DFT results

Task: estimate the r2SCAN+U result for the (11-20) surface of LiNbO3-type ZnTiO3 (space group R3c).
Answer: adsorption energy of NH3 at a cation site -1.28 eV